Simulation summary

Q: What does PBEsol give for rhombohedral Cs$_3$K$_2$AuSb$_2$ in R-3m ((0001)-plane biaxial strain: +2.4%)?
A: The static permittivity is 15.1.

Task: estimate the r2SCAN result for CdZn3SeTe3 in R3m (at 2 GPa).
Answer: static permittivity 10.0

Q: What does PBEsol give for trigonal NaLiCdO$_2$ in P3m1 ((11-20)-plane biaxial strain: +1.5%) (remark: doubtful)?
A: The static permittivity is 11.4.

Q: What does r2SCAN give for tetragonal Sc$_2$GaAl$_2$N$_5$ in I-4m2?
A: The static permittivity is 10.6.

Q: What does PBEsol give for tetragonal K$_2$HgSiS$_4$ in I-42m?
A: The static permittivity is 9.4.

Task: estimate the PBEsol result for monoclinic MgY$_2$F$_8$ in C2/m (uniaxial [010] strain of -1.5%).
Answer: static permittivity 8.8

Q: What does PBEsol give for orthorhombic In$_5$AlP$_6$ in Pmm2 (remark: doubtful)?
A: The static permittivity is 13.4.

Q: What does PBEsol give for tetragonal Cs$_2$Mg$_2$PAs in P4mm (remark: doubtful)?
A: The static permittivity is 12.1.

Task: estimate the r2SCAN result for CsRb2Au3P2 in R-3m.
Answer: static permittivity 11.4

Task: estimate the PBEsol result for tetragonal LiBiOSe in P4/nmm (-2.25% (001) biaxial strain, out-of-plane dimension fixed).
Answer: static permittivity 36.4

Q: What does r2SCAN give for monoclinic Be$_2$Zn$_4$S$_2$Te$_3$Se in C2?
A: The static permittivity is 10.1.

Task: estimate the PBEsol result for monoclinic C4 Ca1 N4 S4 Sr1 in No. 5.
Answer: static permittivity 7.6